Computed values

At the GGA-PBE level, hexagonal divanadium nitride shows a density of states within about 0.2 eV of the Fermi level of 0.537 states/eV per atom.
According to GGA-PBE, Sb2MnFeO6 (space group R3) (remark: not the ground state) has a density of states within about 0.2 eV of the Fermi level of 0.465 states/eV per atom, a spin polarisation near the Fermi level of -85.30 % and a largest spin moment on one atom of 3.533 μB.
At the r²SCAN level, WN (space group P63/mmc) (-1.5% biaxial strain in the (0001) plane) shows a density of states within about 0.2 eV of the Fermi level of 0.285 states/eV per atom, an energy relative to the unstrained cell of 12.51 meV/atom and a mean in-plane stress, positive in tension of -13.49 GPa.
At the PW91 level, iron platinum (FePt) (space group Pm-3m) (remark: not the ground state) shows a density of states within about 0.2 eV of the Fermi level of 1.286 states/eV per atom, a mean Fermi velocity of 3.300 10⁵ m/s, a spin polarisation near the Fermi level of -80.04 % and a largest spin moment on one atom of 2.960 μB. When FePt (CuAuI type, P4/mmm) is measured, the ordered moment is 2.8 μB (for Fe, 300 K, atomically ordered).
According to r²SCAN, Li2NiIn (space group F-43m) (under biaxial strain of -1.2% in the (111) plane) has a density of states within about 0.2 eV of the Fermi level of 0.433 states/eV per atom and a mean Fermi velocity of 7.256 10⁵ m/s.
According to GGA-PBEsol, TiGeSi (space group C2/c) (+1.5% [100] uniaxial strain) has a density of states within about 0.2 eV of the Fermi level of 0.364 states/eV per atom.
According to GGA-PBE, CsCl-type AgLa (space group Pm-3m) has a density of states within about 0.2 eV of the Fermi level of 1.095 states/eV per atom, a mean Fermi velocity of 4.436 10⁵ m/s, a Drude plasma energy (mean over directions) of 4.866 eV and a resistivity times mean free path, ρλ (mean over directions) of 11.15 10⁻¹⁶ Ω m².
According to vdW-DF-cx, a sheet of FeNiBr4 has a density of states within about 0.2 eV of the Fermi level of 0.784 states/eV per atom, a spin polarisation near the Fermi level of -99.99 % and a largest spin moment on one atom of 3.581 μB.
At the GGA-PBE level, CoAg (space group P3m1) shows a density of states within about 0.2 eV of the Fermi level of 0.548 states/eV per atom, a mean Fermi velocity of 4.906 10⁵ m/s, a spin polarisation near the Fermi level of -47.30 % and a largest spin moment on one atom of 1.783 μB.
At the GGA-PBEsol level, CrCuSeTe (space group P3m1) (-0.8% uniaxial strain along [0001]) shows a density of states within about 0.2 eV of the Fermi level of 0.266 states/eV per atom, a mean Fermi velocity of 3.460 10⁵ m/s, a spin polarisation near the Fermi level of 65.22 %, a largest spin moment on one atom of 2.928 μB and an energy relative to the unstrained cell of 0.260 meV/atom.
At the r²SCAN level, tin(II) telluride (SnTe) (space group Fm-3m) (cell parameters taken from GeTe) (remark: doubtful) shows a density of states within about 0.2 eV of the Fermi level of 0.086 states/eV per atom.
According to GGA-PBEsol, a sheet of SnSeTe (on the lattice of ZrSeTe) has a density of states within about 0.2 eV of the Fermi level of 0.417 states/eV per atom.
At the BLYP level, a sheet of vanadium(III) chloride (VCl3) (in-plane ε_xx = ε_yy = -1.2%) shows a density of states within about 0.2 eV of the Fermi level of 0.885 states/eV per atom, a spin polarisation near the Fermi level of 100 %, a largest spin moment on one atom of 2.045 μB, an energy relative to the unstrained cell of 2.041 meV/atom and a mean in-plane stress, positive in tension of -0.464 N/m.
At the GGA-PBEsol level, La3Mn3Al2C2 (space group P-4m2) shows a density of states within about 0.2 eV of the Fermi level of 0.812 states/eV per atom, a spin polarisation near the Fermi level of 16.42 % and a largest spin moment on one atom of 2.716 μB.
At the GGA-PBE level, Ru2Ni2CuAl5 (space group P2/m) (uniaxial strain ∥ [001]: +2.4%, transverse dimensions constant) shows a density of states within about 0.2 eV of the Fermi level of 0.351 states/eV per atom.
According to r²SCAN+rVV10, antiperovskite Mn3AlC (space group Pm-3m) (cell parameters taken from Mn3GaC) has a density of states within about 0.2 eV of the Fermi level of 0.522 states/eV per atom, a spin polarisation near the Fermi level of -36.64 % and a largest spin moment on one atom of 3.269 μB. In the lab, unstrained Mn3AlC (perovskite type, Pm-3m) shows an ordered moment of 1.25 μB (for Mn).
According to PBE+D3(BJ), InAgO (space group Cmme) (P = 6 GPa) has a density of states within about 0.2 eV of the Fermi level of 0.106 states/eV per atom.
At the WC level, Si3GeSn2 (space group Imm2) shows a density of states within about 0.2 eV of the Fermi level of 0.079 states/eV per atom.
According to AM05, CoNiAl2 (space group Pmm2) (+1% [001] uniaxial strain) has a density of states within about 0.2 eV of the Fermi level of 0.654 states/eV per atom and a mean Fermi velocity of 2.960 10⁵ m/s.
According to SCAN, ZrOHCl (space group Pmm2) (under biaxial strain of -0.8% in the (001) plane) has a density of states within about 0.2 eV of the Fermi level of 0.512 states/eV per atom and a mean Fermi velocity of 2.276 10⁵ m/s.
At the optB88-vdW level, Pd2GeSi (space group P21/m) (+2.4% biaxial strain in the (001) plane, other dimensions held) shows a density of states within about 0.2 eV of the Fermi level of 0.255 states/eV per atom.
According to GGA-PBEsol, GdMnInO4 (space group I4mm) (on the lattice of GdCuInO4) has a density of states within about 0.2 eV of the Fermi level of 0.303 states/eV per atom, a spin polarisation near the Fermi level of -57.79 % and a largest spin moment on one atom of 6.758 μB.
According to GGA-PBEsol, Ce2MnN2Cl2 (space group I4/mmm) (+1% [001] uniaxial strain) (remark: doubtful) has a density of states within about 0.2 eV of the Fermi level of 1.480 states/eV per atom and a spin polarisation near the Fermi level of 60.09 %.
According to GGA-PBEsol, Sr3Sc3In2C2 (space group P-4m2) has a density of states within about 0.2 eV of the Fermi level of 0.964 states/eV per atom.